Bi5S8 (bismuth sulfide) [F-43m], Se_S (3-fold site), sublattice concentration 1/16 / HISS (remark: doubtful: the cell's symmetry or starting geometry may have kept it from a lower structure) / density of states within about 0.4 eV of the Fermi level 0.213 states/eV per atom